| formula | space group | case | method | remark | result |
|---|---|---|---|---|---|
| α-cristobalite SiO2(101) with a single-silanol density of 4.9 nm⁻² | - | band of the rock of CH3 bonded to N (mixed with the antisymmetric deformation of CH3 bonded to N; the 2nd highest in wavenumber of 4 such; one mode per cell) at the reacting site after the step O-H* + SiMe2(NMe2)2 → O-SiMe(NMe2)2* + CH4, 1.6 nm² cell | r²SCAN+rVV10 | such values missed their lab check in r2SCAN+rVV10; the product may have lower forms | harmonic wavenumber 1288 cm-1 |
| cubic Y2O3 | Ia-3, No. 206 | Al_Y defect, charge +2, C2 symmetry, local vibrational mode: the highest of 2, mainly a stretch of O-Al | PBEsol at r²SCAN's lattice | its lab check passed, but had no case like this; may lie within the host's longitudinal optical band | harmonic wavenumber 603 cm-1 |
| pristine Cu(111) | - | band of the C-H stretch of CH bonded to two C and Ru (5 modes per cell) at the reacting site after the step RuCp2 → Ru(C5H5)* + C5H5*, 0.9 nm² cell | r²SCAN+rVV10 | such values missed their lab check in r2SCAN+rVV10; the product may have lower forms | harmonic wavenumber (intensity-weighted mean) 3228 cm-1; anharmonic wavenumber (Morse estimate) 3102 cm-1; harmonic wavenumber with D in place of H 2399 cm-1 |
| pristine Mo(110) | - | band of the bend of CH bonded to two C and two Mo (mixed with the skeletal bend at CH bonded to two C and two Mo; the 7th highest in wavenumber of 7 such; 3 modes per cell) at the reacting site after the step RuCp2 → Ru(C5H5)* + C5H5*, 1.1 nm² cell | rev-vdW-DF2 | such values missed their lab check in r2SCAN+rVV10; the product may have lower forms | harmonic wavenumber (intensity-weighted mean) 732 cm-1 |
| 2H-WS2 | - | nearest-neighbor C_S–C_S pair, 2H polytype, at the measured lattice, charge 0, D3h symmetry, local vibrational mode: the 3rd highest of 5, shared by the defect's C and C, 2-fold degenerate | HSE06 | - | harmonic wavenumber 685 cm-1 |
| GaSb | - | nearest-neighbor Te_Sb–Si_Sb pair, charge 0, Cs symmetry, local vibrational mode: the 2nd highest of 3 | RPBE at r²SCAN's lattice | - | harmonic wavenumber (64-site cell, one k-point) 367 cm-1 |
| GaP | - | nearest-neighbor Si_Ga–O_P pair, charge 0, Cs symmetry, local vibrational mode: the 5th highest of 6, in a phonon gap | r2SCAN | its lab check passed, but had no case like this | harmonic wavenumber 273 cm-1; harmonic wavenumber (¹⁸O in place of ¹⁶O at the defect's O) 270 cm-1; harmonic wavenumber (³⁰Si in place of ²⁸Si at the defect's Si) 271 cm-1 |
| theta-Al2O3 | C2/m, No. 12 | H_i defect, charge +1, Cs symmetry, local vibrational mode: the highest of 2, mainly a stretch of O-H | r2SCAN | - | harmonic wavenumber 3592 cm-1; harmonic wavenumber (D in place of the defect's H) 2611 cm-1; harmonic wavenumber (¹⁸O in place of ¹⁶O at an O 0.97 Å from the defect's H) 3581 cm-1 |
| hydroxylated monoclinic HfO2(-111), with 2.3 terminal OH and 2.3 bridging OH per nm² | - | band of the O-H stretch of OH bonded to two Hf (one mode per cell) at the reacting site after the step O-H* + O-MoO2Cl* → (O)2MoO2* + HCl (earlier: MoO2Cl2 binds at O-H and loses Cl as HCl), 1.3 nm² cell | PBEsol | such values missed their lab check in r2SCAN+rVV10; other bonds also changed, which the equation doesn't show; the product may have lower forms | harmonic wavenumber 3733 cm-1 |
| Si(100)-(2×1):H,NH2 (one of each per dimer, NH2 at the same end of every dimer in a row) | - | band of the Si-N stretch of NH2 bonded to Si (4 modes per cell) at the reacting site before the step N-H* + HfCl4 → N-HfCl3* + HCl, 1.2 nm² cell | rev-vdW-DF2 | - | harmonic wavenumber (intensity-weighted mean) 788 cm-1 |
| amorphous InGaZnO4 slab bearing 6.9 OH per square nanometer of surface | - | band of the O-H stretch of OH bonded to Ga and In (one mode per cell) at the reacting site after the step O-H* + O-AlCl2* → (O)2AlCl* + HCl (earlier: AlCl3 monomer binds at O-H and loses Cl as HCl), 1.2 nm² cell | PBEsol | such values missed their lab check in r2SCAN+rVV10; one small patch, and a learned potential made the glass; other bonds also changed, which the equation doesn't show; the product may have lower forms | harmonic wavenumber 3694 cm-1 |
| AlN(10-10) passivated with one NH2 group on every outermost Al and one H atom on every outermost N | - | band of the Al-N stretch of NH2 bonded to Al and Hf (one mode per cell) at the reacting site after the step N-H* + Hf(NMe2)4 → N-Hf(NMe2)3* + HNMe2, 0.9 nm² cell | r²SCAN+rVV10 | noisy force constants; the product may have lower forms | harmonic wavenumber 690 cm-1 |